DFT results

Al1 Ga1 Mg1 (space group I4₁/amd) | Meep, on r²SCAN | ER of the wire-grid polarizer (WGP) at 193 nm 2.0 dB | transmittance of the wire-grid polariser at a wavelength of 193 nm 30 %
Bi5 S2 Se5 (space group C2/m) | Meep, on r²SCAN+rVV10 | ER of the wire-grid polarizer (WGP) at 193 nm 8.6 dB | transmittance of the wire-grid polariser at a wavelength of 193 nm 23 %
Cd1 Cu2 O4 (space group I4₁/a), gap: HSE06, wavelength: 193, period: 100, width: 30, height: 150 | an index that was given by hand (remark: with an index that was given by hand) | ER of the wire-grid polarizer (WGP) at 193 nm 20.6 dB | transmittance of the wire-grid polariser at a wavelength of 193 nm 37 % | real part of the film's complex refractive index at 193 nm 2.14 | imaginary part of the film's refractive index at 193 nm 0.70
Ga2VO4 (space group P4122), gap: HSE06, wavelength: 193, period: 100, width: 30, height: 150 | Meep, on r²SCAN+U with the gap of HSE06 | ER of the wire-grid polarizer (WGP) at 193 nm 8.5 dB | transmittance of the wire-grid polariser at a wavelength of 193 nm 60 %
Ba1 Mg1 Si1 (space group P4/nmm) | Meep, on r²SCAN | ER of the wire-grid polarizer (WGP) at 193 nm 6.5 dB | transmittance of the wire-grid polariser at a wavelength of 193 nm 24 %
O18 Ra1 V13 (space group P1) | Meep, on r²SCAN+U with the gap of HSE06 | ER of the wire-grid polarizer (WGP) at 193 nm 11.2 dB | transmittance of the wire-grid polariser at a wavelength of 193 nm 52 %
Cu4 Fe1 Pd15 (space group P4/mmm) | Meep, on r²SCAN | ER of the wire-grid polarizer (WGP) at 193 nm 7.3 dB | transmittance of the wire-grid polariser at a wavelength of 193 nm 21 %
Al1 Ca1 Ge1 H1 (space group P4/nmm) | Meep, on r²SCAN with the gap of HSE06 | ER of the wire-grid polarizer (WGP) at 193 nm 10.1 dB | transmittance of the wire-grid polariser at a wavelength of 193 nm 27 %
orthorhombic Sc₂W₃O₁₂ | Meep, on r²SCAN with the gap of HSE06 | ER of the wire-grid polarizer (WGP) at 193 nm 19.8 dB | transmittance of the wire-grid polariser at a wavelength of 193 nm 28 %
Ca1 La2 O4 (space group Cmce) | Meep, on r²SCAN with the gap of HSE06 | ER of the wire-grid polarizer (WGP) at 193 nm 19.9 dB | transmittance of the wire-grid polariser at a wavelength of 193 nm 18 %
NiO (space group Fm-3m), gap: own, wavelength: 193, period: 100, width: 30, height: 150 | Meep, on r²SCAN+rVV10 | ER of the wire-grid polarizer (WGP) at 193 nm 15.2 dB | transmittance of the wire-grid polariser at a wavelength of 193 nm 41 %
bcc Fe (space group Im-3m) | Meep, on r²SCAN | ER of the wire-grid polarizer (WGP) at 193 nm 5.6 dB | transmittance of the wire-grid polariser at a wavelength of 193 nm 20 %